Simulation summary

Crystal & System & Functional & Remark & Result \\
\hline
gas-phase reaction SiCl(CH3)3 + Si(NH2)4 → Si(CH3)3(NHSi(NH2)3) + HCl & second reactant: a molecular model of an amino group; surface modeled: silicon nitride & ωB97M-V//ωB97X-D3(BJ) & not checked against measurements & H(TS) − ΣH(isolated starting reactants) at 298 K for step 2 of 2 on the singlet path 6.6 kJ/mol \\
gaseous HfF4(OMe2) & name: (dimethyl ether)tetrafluorohafnium & ωB97M-V//ωB97X-D3(BJ) & the ion is at best metastable & Hf-centred 5d character of the orbital holding the additional electron in the structurally relaxed anion 43 %; Hf-centred 6s character of the orbital holding the additional electron in the structurally relaxed anion 40 %; portion of the geometry-optimised anion's extra-electron orbital falling outside the shells occupied in the free atoms 11 %; √⟨r²⟩ of the excess-electron orbital at the anion's equilibrium structure 1.9 Å \\